Computed values

α-Al2O3 (R-3c), Ca on Al's site next to Ca on Al's site, charge -1, spin 1/2, about C1 symmetry, nucleus: Ca with 6 O at 2.05 to 2.40 Å, part of the defect, 2.22 Å from the atom with the most spin by r2SCAN on HSE06 geometries (remark: the isotropic part lacks core polarization) -> a_iso for calcium-43 3.98 MHz, anisotropic ⁴³Ca hyperfine constant b (A∥ = a + 2b) -0.49 MHz